r²SCAN run on diamond-cubic germanium [Fd-3m, cubic], Ga–O complex (Ga(Ge)–O(i)), at the experimental lattice parameters, charge state -1 (remark: such values missed their lab check; one k-point can split like atoms by about 0.3 eV) finished: initial-state Ge 2p binding-energy shift from the perfect crystal (one atom 1.0 Å from the defect's centre) = -0.77 eV, initial-state Ge 2p binding-energy shift from the perfect crystal (one atom 2.8 Å from the defect's centre) = -0.44 eV, initial-state Ge 2p binding-energy shift from the perfect crystal (mean over 2 atoms 3.1 Å from the defect's centre) = -0.46 eV, initial-state Ge 2p binding-energy shift from the perfect crystal (mean over 2 atoms 3.3 Å from the defect's centre) = -0.52 eV, initial-state Ge 2p binding-energy shift from the perfect crystal (mean over 2 atoms 3.7 Å from the defect's centre) = -0.27 eV, initial-state Ge 2p binding-energy shift from the perfect crystal (one atom 3.8 Å from the defect's centre) = -0.50 eV